First-principles data

formula, space group, system, method, result, experiment
wurtzite CdS, P63mc, +1.5% uniaxial strain along [1-100], DFT-HSE06, calculated direct band gap 1.950 eV, unstrained CdS (P63mc): band gap = 2.4 eV (295 K)
MgCdAl4O8, F-43m, -, r²SCAN+D3(BJ), calculated Eg 4.39 eV, -